Task: estimate the r2SCAN+rVV10 result for rhombohedral Rb4CaBr6 (R-3c).
Answer: electron effective mass m* 0.38 m_e

Q: What does DFT-r2SCAN give for orthorhombic Y3Zn3Ge2 (Cmcm)?
A: The Im ε_inter at ħω = 0.5 eV is 44, the Im ε_inter at ħω = 0.75 eV is 32, the Im ε_inter at ħω = 1 eV is 18, the Im ε_inter at ħω = 1.25 eV is 20, the Im ε_inter at ħω = 1.5 eV is 20 and the Im ε_inter at ħω = 2 eV is 18.